With SCAN, we obtain for the (110) facet of ordered Cs0.5K0.5F [P4/mmm, tetragonal] (film 11.7 angstroms in thickness) an IP of 5.58 eV.
With PBEsol, we obtain for the (100) facet of LaSbTe [P4/nmm, tetragonal] (film 6.5 angstroms in thickness) a γ_surf of 1.00 J m-2.
With optB88-vdW, we obtain for HfW3O8 (hafnium tungsten oxide) [C2/m, monoclinic] a near-Fermi-level density of states (DOS, window half-width ≈ 0.4 eV) of 0.446 states/eV per atom.
With PBEsol, we obtain for the (110) facet of CoCuAl intermetallic [F-43m, cubic] (film 3.9 angstroms in thickness) a near-Fermi-level density of states (DOS, window half-width ≈ 0.2 eV) of 1.011 states/eV per atom, an electron spin polarization in an energy window around EF of -49.30 % and a max. atomic spin moment ms of 1.060 Bohr magnetons.
With LDA, we obtain for rock-salt SrS [Fm-3m] a unit cell dimension a of 5.910 Å, a theoretical density of 3.852 g/cm^3, an average nearest-neighbor distance of 2.955 Å and a minimum distance between any two atoms of 2.955 Å. When SrS (Fm-3m) is measured, a = 6.02 Å (298 K) and the density is 3.7 g/cm³ (NaCl type).
Calculations on the (010) surface of CdHg2Te3 [Imm2] (20.7 Å film) with HSE06+D3(BJ) yield an E_vac − E_CBM of 4.43 eV.
With PBEsol, we obtain for cadmium incorporated on the indium sublattice (next to 1 P and 3 Sb) in ordered InP0.5Sb0.5 [R3m, rhombohedral] (1 out of 14) a unit cell dimension a of 4.342 Å, a unit-cell edge length c of 21.79 Å, an average bond length at the dopant site (4 nearest neighbors) of 2.678 Å and a volumetric strain based on volume per atom of -0.702 %.
Calculations on a neutral Ti vacancy (next to 1 C and 2 N) in HfTi3CN [Amm2] (24-atom cell) with PBEsol yield an average outward relaxation of the first-neighbor shell around the defect of 0.070 Å and a maximum atomic displacement in the host lattice of 0.153 Å.
Calculations on the (001) surface of orthorhombic PtSi [Pnma] (5.9 Å film) with PBEsol yield an average nearest-neighbor distance of 2.438 Å, a height difference between the highest and lowest nuclei in the film of 4.880 Å and a minimum distance between any two atoms of 2.424 Å.
Calculations on Ga3P2As [P3m1, trigonal] with PBEsol yield a unit cell dimension a of 3.896 Å, a unit-cell edge length c of 9.544 Å, a theoretical density of 4.580 g/cm^3, an average nearest-neighbor distance of 2.367 Å and a minimum distance between any two atoms of 2.351 Å.
Calculations on Al3InGa2P2Sb4 [C2] with PBEsol (remark: doubtful: the gap is so narrow that the bands may be inverted) yield a direction-averaged hole mass mh (harmonic mean) of 0.108 m0.
With MACE-MPA-0 (machine-learned potential), we obtain for ordered PbS0.5Te0.5 [R-3m, rhombohedral] a volume of 31.3 Å^3/atom.
Calculations on a neutral cesium-site vacancy in CsHgF3 (cesium mercury fluoride) [P4/mmm, tetragonal] (biaxially strained by -1.2% in the (001) plane, supercell of 30 atoms, pure-element chemical potentials) with PBEsol yield a defect formation enthalpy ΔHf of 4.95 eV.
With LDA, we obtain for the (10-10) facet of CaGa2 intermetallic [P63/mmc, hexagonal] (film 3.8 angstroms in thickness) (remark: doubtful: it includes the strain energy of another functional's geometry) a γ_surf of 1.22 J m-2.
Calculations on a neutral Al-on-Ir antisite in Ru2IrCuAl4 [Pmmm] (32-atom cell, from the pure elements) with PBE yield a defect formation enthalpy ΔHf of 1.96 eV.
Calculations on the (001) surface of CsI3 [Pnma] (10.1 Å film) with r2SCAN yield an average nearest-neighbor distance of 3.151 Å, a height difference between the highest and lowest nuclei in the film of 10.03 Å and a minimum distance between any two atoms of 2.825 Å.